Q: What does DFT-r2SCAN give for lanthanum copper silicide (La<sub>4</sub>CuSi<sub>3</sub>) (No. 25)?
A: The elastic tensor component C<sub>44</sub> is 32.7 GPa, the elastic tensor component C<sub>55</sub> is 21.4 GPa and the elastic tensor component C<sub>66</sub> is 51.6 GPa.

Q: What does DFT-r2SCAN give for Ca3ZrNb2N6 (C2/m)?
A: The elastic tensor component C<sub>11</sub> is 402 GPa, the elastic tensor component C<sub>12</sub> is 94.4 GPa, the elastic tensor component C<sub>13</sub> is 95.6 GPa, the elastic tensor component C<sub>22</sub> is 403 GPa, the elastic tensor component C<sub>23</sub> is 96.4 GPa and the elastic tensor component C<sub>33</sub> is 376 GPa.

Q: What does r2SCAN+rVV10 give for BaLa2In2Se7 (Pbam)?
A: The elastic tensor component C<sub>11</sub> is 82.7 GPa, the elastic tensor component C<sub>12</sub> is 31.2 GPa, the elastic tensor component C<sub>13</sub> is 35.5 GPa, the elastic tensor component C<sub>22</sub> is 82.5 GPa, the elastic tensor component C<sub>23</sub> is 36.9 GPa and the elastic tensor component C<sub>33</sub> is 105 GPa.

Task: estimate the DFT-r2SCAN result for calcium manganese niobium nitride (Ca<sub>3</sub>MnNb<sub>3</sub>N<sub>8</sub>) (No. 166).
Answer: elastic tensor component C<sub>11</sub> 394 GPa, elastic tensor component C<sub>12</sub> 91.2 GPa, elastic tensor component C<sub>13</sub> 87.1 GPa, elastic tensor component C<sub>33</sub> 334 GPa, elastic tensor component C<sub>44</sub> 114 GPa and elastic tensor component C<sub>14</sub> -24.1 GPa